First-principles data

When Ir6Cu3Mg2Zn (Cmm2, #35) is calculated with r2SCAN meta-GGA, the volume per atom is 14.0 Å3/atom.
We ran r2SCAN+rVV10 on V6Mo (R-3) (-1.5% biaxial strain in the (0001) plane) and found that its volume per atom is 13.4 Å3/atom.